Calculated properties

h-boron nitride, strained +3.38% in shear between [1-100] and [11-20]
functional: rev-vdW-DF2
strain-induced change in total energy: 10.88 meV/atom
shear stress: 11.56 GPa

wurtzite indium monoantimonide in P6₃mc, biaxially strained by -0.8% in the (0001) plane
functional: GGA-PBE
strain-induced change in total energy: 1.186 meV/atom
average in-plane stress (σ_xx + σ_yy)/2 (tensile > 0): -0.671 GPa

hafnium zirconate (HfZrO₄) in Pmmn, uniaxial strain ε = +3% along [010]
functional: PET-OMAD-S (machine-learned potential)
strain-induced change in total energy: 7.222 meV/atom
axial stress under uniaxial loading (tensile positive): 7.078 GPa

Li₄Cl₃Br in Cmmm, uniaxial strain ε = -3% along [100]
functional: vdW-DF2
strain-induced change in total energy: 3.014 meV/atom
axial stress under uniaxial loading (tensile positive): -1.763 GPa

HgZnSeTe in R3m, uniaxial strain ε = -3% along [0001]
functional: GGA-PBE
strain-induced change in total energy: 5.461 meV/atom
axial stress under uniaxial loading (tensile positive): -1.913 GPa

LaAgOS in P3m1, +4.5% shear strain between [1-100] and [0001]
functional: PW91
strain-induced change in total energy: 1.303 meV/atom
shear stress: 0.414 GPa

LaYSc₂O₆ in P-6m2, uniaxial strain ε = +1% along [1-100]
functional: GGA-PBE
strain-induced change in total energy: 0.621 meV/atom
axial stress under uniaxial loading (tensile positive): 1.460 GPa

Ge2STe in R3m, +1% biaxial strain in the (10-10) plane
functional: GGA-PBE
strain-induced change in total energy: 0.858 meV/atom
average in-plane stress (σ_xx + σ_yy)/2 (tensile > 0): 0.550 GPa

Pb₂FeNbO₆ in P4/mmm, biaxially strained by -0.5% in the (100) plane
functional: SevenNet-0 (machine-learned potential)
strain-induced change in total energy: 0.558 meV/atom
average in-plane stress (σ_xx + σ_yy)/2 (tensile > 0): -1.347 GPa

TiNiGeSi in Pm, +3% uniaxial strain along [100], other dimensions held
functional: PET-OMat-S (machine-learned potential)
strain-induced change in total energy: 8.262 meV/atom
axial stress under uniaxial loading (tensile positive): 5.934 GPa

GeSiO₄ in P2, uniaxial strain ε = -1% along [001]
functional: PET-OMAD-S (machine-learned potential)
strain-induced change in total energy: 0.211 meV/atom
axial stress under uniaxial loading (tensile positive): -0.537 GPa

orthorhombic tridymite (silicon(IV) oxide) in C222₁, uniaxial strain ε = +0.8% along [100]
functional: non-SCC DFTB (tight binding)
strain-induced change in total energy: 0.123 meV/atom
axial stress under uniaxial loading (tensile positive): 0.349 GPa

Sc₂GeSiO₇ in Cm, biaxially strained by +1.6% in the (001) plane, cell otherwise fixed
functional: GGA-PBE
remark: doubtful: it includes the strain energy of another functional's geometry
strain-induced change in total energy: -6.879 meV/atom

InTaCl₈ in P2, biaxially strained by +0.75% in the (010) plane
functional: PBE+D3(BJ)
strain-induced change in total energy: 0.054 meV/atom
average in-plane stress (σ_xx + σ_yy)/2 (tensile > 0): 0.137 GPa

Mg2TiGeO6 in R3, +1% biaxial strain in the (0001) plane, other dimensions held
functional: MACE-MPA-0 (machine-learned potential)
strain-induced change in total energy: 2.818 meV/atom
average in-plane stress (σ_xx + σ_yy)/2 (tensile > 0): 4.272 GPa

mullite-type Bi₂Al₄O₉, strained +6.75% in shear between [001] and [010]
functional: GGA-PBEsol
strain-induced change in total energy: 13.79 meV/atom
shear stress: 5.448 GPa